When Fe3Al (space group Fm-3m) is calculated with r²SCAN, the site magnetic moment (max.) is 2.64 μ_B, the magnetization is 1.79 T, the spin polarization ratio at the Fermi energy (absolute value) is 70 % and the energy change from FM to the most stable non-FM ordering is 121 meV per magnetic atom. In experiments on it, the ordered moment is 2.14 μB (for Fe, Fe I site) and the saturation magnetisation is 1.4 T.

When CsCdSb (space group P63/mmc) is calculated with r²SCAN, the heat of formation is -0.53 eV/atom.

We ran r²SCAN on monoclinic Ba2BiTaO6 and found that its heat of formation is -2.77 eV/atom.

When RbHSe (space group P21/m) is calculated with HSE06, the calculated energy band gap is 3.64 eV.

When AgBe3ScS5 (space group R3m) is calculated with at 0 K, r2SCAN, the largest clamped electro-optic coefficient is 1.41 pm/V, the clamped (n³r)_max is 22.2 pm/V and the largest clamped electro-optic figure of merit n³r/ε with ε along the field is 1.97 pm/V.

When hexagonal ZnSe is calculated with r²SCAN, the maximum thickness-extensional electromechanical coupling k_t² is 0.0 %, the piezoelectric charge coefficient d33 along the direction of its maximum is 0.8 pC/N, the highest longitudinal piezoelectric stress constant is 0.05 C/m², the largest thin-film transverse piezoelectric coefficient e31,f is 0.07 C/m², the largest g33 over all crystal orientations is 9.2 mV m/N and the maximum energy harvesting figure of merit e31,f²/ε is 0.1 GPa.

We ran r2SCAN+rVV10 on NaBi5S8 (space group C2/m) and found that its magnetization M is 0.00 Bohr magnetons per atom.

We ran r²SCAN on PbLuCuS3 (space group Cmcm) and found that its optical dielectric constant calculated with r2SCAN is 9.03.

When LiSrSb (space group Pnma) is calculated with r2SCAN+rVV10, the magnetization M is 0.00 Bohr magnetons per atom.

When LaBiS3 (space group P21/m) (temperature: 300) is calculated with r²SCAN, the maximum directional lattice thermal conductivity at 300 K from the Boltzmann transport equation with r2SCAN is 2.31 W m-1 K-1, the lattice contribution to the thermal conductivity at 300 K (directional average, single isotope per element, r2SCAN + BTE) is 1.53 W m-1 K-1, the r2SCAN average phonon linewidth-to-frequency ratio at 300 K is 3.3 %, the r2SCAN coherence fraction κC/(κP + κC) at 300 K is 17 %, the r2SCAN BTE 4ph share of heat-carrying phonon scattering at T = 300 K is 8 % and the MFP below which phonons contribute 50% of κ_lat at 300 K (r²SCAN, BTE) is 18.4 nm.

We ran r2SCAN+rVV10 on Mn3GeS4 (space group I4/mmm) and found that its calculated energy band gap is 0.76 eV.

When InBi (space group P4/nmm) (compare: structure) is calculated with RPBE against the same structure, the DFT-RPBE total energy minus that of the lower structure reported for this attempt is 33 meV atom⁻¹.

When Hf2RuPd (space group Fm-3m) is calculated with GGA-PBE, the mean atomic volume is 17.8 Å3/atom.

When RbBO2 (space group Fd-3m) is calculated with r²SCAN, the calculated density is 4.99 g/cm³, the E_compound − E_competing phases is 305 meV atom⁻¹ and the cohesive energy (E_coh) is 5.29 eV/atom.

When Rb2AlB3O7 (space group P21/c) is calculated with r²SCAN, the magnetization M is 0.00 Bohr magnetons per atom.

We ran r2SCAN+rVV10 on ScInS3 (space group R-3) and found that its mean atomic volume is 21.5 Å3/atom.